LDA gives the La-Ru-Zn compound LaRuZn (#187) a density of states within about 0.2 eV of the Fermi level of 0.629 states/eV per atom.
r²SCAN+SOC gives the Hf-Rh-Cu compound Hf2RhCu (#123) a density of states within about 0.2 eV of the Fermi level of 0.902 states/eV per atom and a mean Fermi velocity of 3.611 10⁵ m/s.